First-principles data

We ran DFT-r2SCAN on Pt6CoHf (P4/mmm) and found that its ΔH_f is -0.63 eV atom⁻¹.
When Pd6VMg (P4/mmm) is calculated with DFT-r2SCAN, the plasma energy is 3.35 eV, the rms electron group velocity at E_F is 3.16 ×10⁵ m/s, the electrical resistivity times electron MFP is 15.4 ×10⁻¹⁶ Ω m², the minimum unscreened plasma frequency is 2.40 eV, the ħω_p (max) is 3.74 eV and the product of bulk resistivity and mean free path (ρ_0λ) along the optimal axis is 13.2 ×10⁻¹⁶ Ω m².
We ran r²SCAN+rVV10 on Bi4Ti (Ibam) and found that its density of states at the Fermi energy is 0.57 per eV per atom.
When Rh2MgAs (P4/mmm) is calculated with DFT-r2SCAN, the arsenic electric field gradient (V_zz) is -3.27 ×10²¹ V/m², the electric field gradient asymmetry η at the arsenic nucleus is 0.00, the As NQCC (absolute value) is 24.6 MHz and the maximum arsenic nuclear quadrupole resonance (NQR) frequency is 12.3 MHz.
When Na3Bi2NpTe6 (C2/m) is calculated with r²SCAN+rVV10, the energy above the convex hull is 3 meV per atom, the cohesive energy E_c is 3.24 eV atom⁻¹, the D_calc is 6.35 g/cm3 and the SOC-corrected formation energy is -0.809 eV atom⁻¹.
When CdGa2I6 (R3) is calculated with r²SCAN+rVV10, the 4d orbital population per Cd atom (occupied states) is 10, the occupied Cd 4d band centre relative to the VBM is -8.32 eV, the 4s orbital population per Ga atom (occupied states) is 1.1, the occupied Ga 4s band centre relative to the VBM is -6.46 eV, the 4p orbital population per Ga atom (occupied states) is 1.9 and the 5p orbital population per I atom (occupied states) is 5.3.
When CuRh2Y2Si3 (Amm2) is calculated with DFT-r2SCAN, the ΔH_f is -1.02 eV atom⁻¹.
When Pu3KRb2O12 (R-3m) is calculated with DFT-r2SCAN, the magnetic polarization J is 0.037 T.